According to r2SCAN and HSE06, ZnMnCr₄Se₈ (space group #216) has a max. polar LO freq. of 292 cm⁻¹.
According to r2SCAN+rVV10, CsMgBr₃ (cesium magnesium bromide) (space group #194) has a phonon cutoff frequency of 336 cm⁻¹, a mean vibrational frequency of 114 cm⁻¹, a Debye temperature from the first moment of the phonon density of states of 219 K, a largest phonon band gap of 28 cm⁻¹, a zero-point vibrational energy of 21.2 meV atom⁻¹ and a specific heat c_v at 298 K of 0.303 J/g·K.
According to r2SCAN, Al₄CON₂ (space group #121) has a mean LO phonon frequency ω_LO of 100 meV.
At the r2SCAN+SOC level, mobile holes (h⁺) in Ba₂Zr₇O₁₆ (space group #148) shows a Seebeck coefficient S at T = 600 K and doping concentration 1e+18 cm⁻³ of 749 uV/K, a Seebeck coefficient S at T = 600 K and doping concentration 1e+19 cm⁻³ of 551 uV/K, a Seebeck coefficient S at T = 600 K and doping concentration 1e+20 cm⁻³ of 355 uV/K and a Seebeck coefficient S at T = 600 K and doping concentration 1e+21 cm⁻³ of 178 uV/K.